With DFT (r2SCAN), we obtain for the (110) surface plane of ordered In0.75Ga0.25Te in I-42m a surface energy σ of 0.1 J m⁻².